First-principles data

r2SCAN gives Ca6Pd3Au (P21/m) an average Ca Bader charge of 1.28 e, an average Pd Bader charge of -1.95 e and an average Au Bader charge of -1.84 e.
r2SCAN gives Sr2Rh4Ga3Sn (P-4m2) an average Sr Bader charge of 1.40 e, an average Rh Bader charge of -0.96 e, an average Ga Bader charge of 0.22 e and an average Sn Bader charge of 0.36 e.